Calculated properties

At the r2SCAN on HSE06 geometries level, the point defect Mo(i) in corundum (aluminum(III) oxide) (net charge +2, spin quantum number 1, approx. S6 local symmetry) shows a total net spin on aluminum atoms of 0.03 electrons, a total net spin on molybdenum atoms of 1.53 electrons and a total net spin on oxygen atoms of 0.44 electrons. At the rev-vdW-DF2 level, MoO2Br adsorbed on tetragonal MoSi2(110) with mixed Mo/Si termination (remark: this method missed its lab check on binding energies) shows a ΔG of adsorption at 200 °C and a pressure of 10 Pa, harmonic adsorbate model of -3.17 eV, a ΔG of adsorption at 300 °C and a pressure of 10 Pa, harmonic adsorbate model of -2.87 eV and a ΔG of adsorption at 400 °C and a pressure of 10 Pa, harmonic adsorbate model of -2.58 eV. At the r2SCAN+rVV10 level, a single In adatom at a B step (with a triangular microfacet) of Hf(0001) (remark: the slab's magnetism may be an artefact) shows an energy at the lower step edge relative to the terrace of -0.657 eV. At the PW6B95-D3(BJ)//ωB97X-D3(BJ) level, the reactant complex of the gas-phase oxidative addition CuCp + HI → CuHCpI (multiplicity: singlet) (remark: not checked against measurements) shows a ΔH_298 with respect to the isolated reactants of -86.6 kJ/mol. At the r²SCAN level, a •N≡Ga3 dangling bond with an added Cl, near the interface of Si3N4 on polar-face Al0.25Ga0.75N (1.0 Å deep in Al0.25Ga0.75N, interface 2, N-face (000-1) Al0.25Ga0.75N/Si3N4) (remark: one site in one model; a metastable level in HSE06; a lower structure may be missing; the passivant also bonds to other atoms; the passivant doesn't stay bonded at the defect; the defect moves or rebonds away from this site; the same calculation in HSE06 missed its lab check) shows an ε(0/-1) − E_VBM, Al0.25Ga0.75N of 1.57 eV. According to a mean-field microkinetic model on rev-vdW-DF2 (worse than guessing on published processes), ABC-type thermal ALD of Cu on Cu(111) (A = Cu(acac)2, B = HI, C = H2) (doses: 10 Pa for 2 s then 100 Pa for 10 s then 100 Pa for 10 s, with 5 s purges, acac: acetylacetonate) (remark: this model missed its lab check; the precursor already loosens a ligand as it lands; the model has no sink for the precursor's carbon, so any that stays limits growth; the precursor may go on decomposing, so the real window may end far lower; by-products leave only because the model's crowding weakens their binding; the window has gaps) has a bottom of the ALD process temperature window, scan of 50–400 °C of 50 °C. According to optB86b-vdW on r2SCAN geometries, vacancy-assisted La migration in tetragonal N3 Nb4 in I4/mmm (replacing niobium, with a niobium-site vacancy as its partner) (remark: the same calculation in r2SCAN missed its lab check) has an extrinsic diffusion activation energy (fixed vacancy concentration) of 3.11 eV. According to r2SCAN+rVV10, the reaction F* + H* → HF(g) (recombinative desorption) at two bonded surface atoms (Si-F and C-H) on otherwise hydrogen-covered (11-20) face of 4H-SiC (cell area 1.07 nm²) has a TS bond length of the new F-H bond of 0.98 Å, a saddle-point distance R(C···H) of the bond broken in the reaction of 1.80 Å and a saddle-point distance R(Si···F) of the bond broken in the reaction of 2.75 Å. According to r2SCAN ΔSCF on r2SCAN+rVV10 geometries, an N atom (bonded to 2 C and Hf; N-C 1.44 to 1.46 Å, N-Hf 2.03 Å) of intact adsorbed HfCp(NMe2)3 on amorphous SiO2 with a surface fluorine density of 4.1 nm⁻² (0.69 nm⁻² coverage) (remark: its lab check passed, but had no case like this; one small patch, and a learned potential made the glass; the surface is metastable, as it has a lower form) has a BE(N 1s) relative to E_vac of the surface prior to adsorption (single-line experimental calibration) of 403.57 eV. According to r2SCAN+rVV10, the reaction GaCl3(g) → GaCl2* + Cl* (dissociative adsorption; GaCl2 goes to the N rest atom and Cl to the Al adatom) at an adatom and the nearest rest atom (bare Al and bare N) on 2×2 Al adatom structure of clean AlN(000-1) (1.00 nm² supercell) (remark: this method missed its lab check on barriers) has a ΔE‡ (from the adsorbed state) of 0.65 eV and a saddle-point energy relative to the separated reactants of -4.66 eV. At the RPBE//rev-vdW-DF2 level, MoH2(NH3)Cp2 adsorbed on Mo/N-terminated β-Mo2N(001) (remark: the same calculation in rev-vdW-DF2 missed its lab check; an adsorbate's ring lies on the surface, and has nearly left its metal) shows an energy of formation from Mo(s), CH4(g), NH3(g) and H2(g) of 12.28 eV. At the rev-vdW-DF2 level, magnesocene adsorbed on clean Ti(0001) (intact molecule, surface coverage 0.84 nm^-2) (remark: the same calculation in r2SCAN+rVV10 missed its lab check; the program warned about an electronic state; at best metastable, as a reacted form is lower in r2SCAN+rVV10) shows an electronic adsorption energy ΔE_ads, exothermic negative of -3.33 eV. At the RPBE on r2SCAN geometries level, the point defect Y(Ir) in tetragonal IrO2 (iridium(IV) oxide) in P42/mnm (remark: not checked against measurements) shows a solution energy of Y relative to bulk Y and bulk Ir of -5.88 eV. According to r²SCAN, an O atom (bonded to 2 Ga and 2 Zn; 3.88 Å from the defect) at an O vacancy with one H 2.4 Å away (charge -1; as H on metal; the missing O was bonded to 1 Ga and 2 Zn; the metals nearest to the vacant site are Ga at 1.4 Å, Zn at 1.6 Å, Zn at 1.7 Å, Ga at 3.3 Å and Ga at 3.4 Å) in amorphous Ga-Zn-O with Ga:Zn = 1:1 (remark: such values missed their lab check; a learned potential made the glass; metals trap two of the electrons; the sign means little, as η is near 1) has a ¹⁷O QCC (C_Q) of -2.54 MHz and an EFG tensor asymmetry of 0.99. According to r2SCAN+rVV10, Mg-Ta codoped zincblende GaN with 4.17% and 2.08% of the cations replaced, respectively (zero stress, one Ga45Mg2TaN48 special quasirandom structure (SQS)) (remark: not checked against measurements) has a cell length a of 4.506 Å. At the r2SCAN-D4/SMD//B3LYP-D4 level, hydrolytic Si–O scission aided by NH3(aq) in the Si(CH3)2(OH)-OSiH3 cluster representing a low-k SiCOH dielectric (3 additional explicit water molecules, 1 M etchant, associative mechanism) (remark: this method missed its lab check; in ωB97M-V/SMD it lies below a neighboring minimum, so is no barrier from that side) shows a relative Gibbs energy of TS1 (Si-O bond forming and H transfer, 25 °C, separated reactants taken as zero) of 69.1 kJ/mol. According to RPBE on r2SCAN geometries, vacancy-assisted Re migration in cubic RuSi (ruthenium monosilicide) in Pm-3m (Ru-substitutional, in a pair with V_Ru, rich limits at Δμi = 0 or zero vacancy formation energy, whichever is reached first, without other compounds) (remark: the same calculation in r2SCAN missed its lab check; diffusion in real samples may be far faster) has an Ea for diffusion, equilibrium cv, Ru-rich of 5.26 eV and an Ea for diffusion, equilibrium cv, Si-rich of 4.79 eV. At the HSE06 on r2SCAN+rVV10 geometries level, layered hexagonal (held flat) AlN with Be on 16.7% of the cation sites and Zr on 16.7% of the cation sites (stress-free, one quasi-random Al32Be8Zr8N48 cell) (remark: not checked against measurements) shows a ΔE relative to wurtzite of 163.0 meV per formula unit. According to PBEsol, orthorhombic antipolar ZrO2 (space group No. 61, Pbca) containing aluminum on 6.25% and tantalum on 6.25% of its cation sites (epitaxially strained to the (001) plane of the polar phase at -2% biaxial strain, in its own lowest-energy orientation, single Zr28Al2Ta2O64 SQS) (remark: not checked against measurements) has a theoretical band gap (counting any defect levels) of 3.48 eV. According to rev-vdW-DF2 with spin-orbit coupling, the ZrS2 monolayer supported on a polar α-In2Se3-like In2Te3 monolayer (√3×√3 polar layer rotated 30° and strained to the 2×2 ZrS2 lattice, with its polarization and tetrahedrally coordinated side toward the overlayer) (remark: not checked against measurements; rough, as the gap is nearly or fully closed) has a valence band maximum relative to the vacuum above (at 0.27 of the way from Γ to K in the supercell's folded zone) of -5.418 eV, a proportion of the valence-band-edge state localised in layer 1 from the bottom of 5 %, a proportion of the valence-band-edge state localised in layer 2 from the bottom of 95 %, a CBM energy vs. upper vacuum level (supercell Γ point) of -5.525 eV, a layer 1 character of the conduction-band minimum (bottom layer = 1) of 91 % and a layer 2 character of the conduction-band minimum (bottom layer = 1) of 9 %. According to rev-vdW-DF2, the cyclic fragment cyclo[CCHCHCHCH] adsorbed at the Si/Ti-terminated (131) facet of C54-TiSi2, with a < b < c has a net atoms-in-molecules (AIM) charge of the adsorbate of -1.17 e, a ΔΦ upon adsorption (1 adsorbate per 1.11 nm²) of -0.13 eV and an ω_max of the adsorbate (harmonic) of 3140 1/cm. According to HSE06 ΔSCF on r2SCAN+rVV10 geometries, a Ga atom (bonded to 3 C, and to O of the surface) of intact adsorbed GaMe3 on clean monoclinic ZrO2(-111) surface (0.75 nm⁻² coverage) (remark: not checked against measurements) has a Ga 2p3/2 binding energy shift relative to Ga bonded to 3 C in gas-phase trimethylgallium of -1.59 eV. At the rev-vdW-DF2 level, the reaction Al(CH3CH(CH2)CH3)(acac)* → Al(CH3CH(CH2)CH3)* + acac* on Al-terminated NiAl(100) (acac: acetylacetonate) (remark: this method missed its lab check) shows an activation energy (Ea) relative to the adsorbed reactant state of 0.90 eV. According to DD-PBE0 on HSE06 geometries, the Si(La)–O(i) complex in hexagonal lanthanum sesquioxide (charge 0, spin 1/2, about C1 symmetry, nucleus: Si with 4 O at 1.65 to 1.66 Å, part of the defect, 3.07 Å from the atom with the most spin) (remark: this charge is never the stable one; the isotropic part lacks core polarization) has a ²⁹Si Fermi contact term of 16.3 MHz and a b(²⁹Si) (A∥ = a + 2b) of -0.58 MHz.